Task: estimate the B3LYP-D4/C-PCM result for aqueous-phase scission of the germanium–oxygen bond in Ge(OH)$_3$-OGe(OH)$_3$ (a molecular model for GeO$_2$) by the HF$_2$⁻ ion (cluster-continuum, 1 added explicit waters, etchant at 1 M, addition–elimination via an adduct) (remark: this method missed its lab check; with so few waters the barrier may be far off).
Answer: Gibbs energy rise at 25 °C (between the two points that set ωB97M-V's barrier) 31.2 kJ/mol

Task: estimate the B3LYP-D4/C-PCM result for the wet-etch reaction in which liquid water breaks the Si-Si bond of silicon modeled as a Si(SiH$_3$)(OH)$_2$-SiH$_3$ cluster (in neat water with 6 additional explicit waters, associative route) (remark: this method missed its lab check).
Answer: Gibbs energy rise at 25 °C (between the two points that set ωB97M-V's barrier) 89.3 kJ/mol

Task: estimate the B3LYP-D4/C-PCM result for the aqueous cleavage of the Ta-O bond of TaO(OH)2-OTaO(OH)2 (a cluster model of Ta2O5) by water (1 further explicit water, in pure water, hydrolysis) (remark: this method missed its lab check; rough, as its top isn't a saddle; the metal has fewer neighbors than in many solids, so may react far more easily than its film; the metal may hold too few waters; ωB97M-V's barriers on metals are below measured ones; forms with a further bridge, which can be much lower, were left out).
Answer: Gibbs energy rise at 25 °C (between the two points that set ωB97M-V's barrier) 43.4 kJ/mol